When F on O's site next to a vacancy of Ge in rutile GeO2 (space group P42/mnm) (in its lowest form at each charge) is calculated with HSE06 hybrid DFT (remark: the supercell may bias an open shell's anisotropy; not checked against measurements), the formation energy shift per percent of tensile biaxial (001) strain, q = -2, at EF = EV is -209 meV/%, the strain derivative of the defect formation energy for uniaxial stress along [100] (tensile strain positive), charge state -2, EF at the VBM, minimum over defect orientations is -69 meV/% and the max. dE_f/dε over orientations (uniaxial stress ∥ [100], tensile ε > 0, q = -2, EF = E_VBM) is -46 meV/%.
When gaseous Fe(CO)3(N2)⁻ (doublet, anion of: tricarbonyl(dinitrogen)iron) is calculated with ωB97X-D3(BJ), the Hirshfeld charge on Fe is -0.14 e, the least positive Hirshfeld partial charge among the CO ligands is -0.26 e, the highest Hirshfeld charge on any carbonyl ligand is -0.21 e, the Hirshfeld charge on the dinitrogen ligand is -0.13 e, the integrated spin density on the Fe atom (Hirshfeld partitioning) is 0.94 and the min. Hirshfeld spin on one CO ligand is -0.03.